- tetragonal Ag1 Cu2 Ti1 [P4mm, No. 99]: HSE06 hybrid DFT electronic density of states near the Fermi level (within about 0.2 eV) 0.579 states/eV per atom, average Fermi velocity 4.306 10⁵ m/s
- tetragonal Ag1 Ba1 In6 [P4/mmm, No. 123]: r2SCAN meta-GGA (remark: doubtful) electronic density of states near the Fermi level (within about 0.2 eV) 0.275 states/eV per atom